Task: estimate the DFT (r2SCAN) result for WMo₂Ni₃Pd₃ (Pmmn, orthorhombic).
Answer: E_form 0.02 eV/atom

Q: What does r2SCANh give for AgPN2 (I-42d)?
A: The calculated band gap E_g is 3.19 eV.

Task: estimate the G₀W₀@r2SCAN (with r2SCAN's spin-orbit coupling added) result for Ge2SeS (Pmc21).
Answer: calculated minimum direct band gap (G0W0+SOC) 1.76 eV and calculated ΔE_g (direct minus fundamental, SOC-corrected G0W0) 0.00 eV

Q: What does DFT (r2SCAN) give for TlVO₃ (Pc, monoclinic)?
A: The density is 5.75 g/cm³ and the E_coh is 5.15 eV/atom.
In the lab, TlVO3 (Pbcm) shows a density of 6.09 g/cm³ (290 K).

Q: What does DFT (r2SCAN) give for Rh₃GaAs₂ (0 3 1) (Pnma, orthorhombic) (remark: on (031), C next to Ga, H to Rh)?
A: The r2SCAN dissociative adsorption energy of CH₄ (adjacent fragments) is 0.19 eV.

Task: estimate the r2SCAN, against HSE06's band edges result for Ag_Cd in Li₂CdSiS₄ (P-42₁m, tetragonal).
Answer: E_A − E_V of the dopant 1.01 eV and min(E_T − E_V, E_C − E_T) for the deepest defect level 1.01 eV

Q: What does DFT (r2SCAN) give for NiIrGe₂ (C2/m, monoclinic)?
A: The cell volume per atom is 14.7 Å3/atom.

Task: estimate the DFT (r2SCAN) result for D022-TiGa₃ (1 1 2) (I4/mmm, tetragonal).
Answer: workfunction 4.14 eV

Task: estimate the HSE06, as a correction to r2SCAN+rVV10 result for the (001) surface of PbO (P4/ncc).
Answer: HSE06 ionisation potential (IP) 4.48 eV and HSE06 electron affinity of the most stable surface 1.77 eV

Task: estimate the DD-r2SCANH result for Al17P18H3 (R3m).
Answer: difference between the lowest direct and fundamental band gaps (E_dir − E_g) in DD-r2SCANH 0.09 eV

Task: estimate the DFT (r2SCAN) result for Na₂HgSiS₄ (I-4, tetragonal).
Answer: cell volume per atom 24.3 Å3/atom

Task: estimate the the study of adsorption in BEEF-vdW (on RPBE's structures) result for NbGeAs (0 0 1) (P4/nmm, tetragonal) (slab: large).
Answer: σ_BEEF-vdW(ΔE_ads(H)) 0.08 eV